With r²SCAN, we obtain for InGaAl2Sb4 in P-4m2 an elastic constant C33 of 80.64 GPa, an elastic constant C44 of 36.72 GPa, a Poisson's ratio (Hill average) of 0.265, a Vickers hardness (empirical estimate) of 4.418 GPa, a longitudinal speed of sound in a polycrystal of 4.318 km/s and a transverse speed of sound in a polycrystal of 2.443 km/s.